{"formula": "orthorhombic ordered Mg₀.₅Zn₀.₅B₁₂C₂(100) surface", "sg": "Imm2, orthorhombic", "xc": "r2SCAN", "ionization energy [eV]": 4.55}